When the reaction Ru(dmbd)(CO)3* → Ru(CH3C(CH)C(CH2)CH3)(CO)3* + H* on Ru(0001) precovered with 7.5 H per nm² (1.59 nm² cell, dmbd: 2,3-dimethylbutadiene) is calculated with r2SCAN+rVV10//rev-vdW-DF2 (remark: the same calculation in rev-vdW-DF2 missed its lab check on clean surfaces' barriers; a ligand is bound by another atom than usual; DFT didn't follow the whole path), the activation barrier from the adsorbed reactant is 0.40 eV.